DFT results

HSE12s gives orthorhombic Rh5Cu2 [Immm] (+2.4% uniaxial strain along [001]) a computed energy band gap of 0.00 eV.
PBEsol+DMFT gives tetragonal Ta4Ti3W [P4/mmm] a long-time d-shell moment in the paramagnet (maximum over sites) of 0.305 μ_B, a maximum equal-time d-shell moment of 1.646 μ_B and a m*/m_band of 1.116.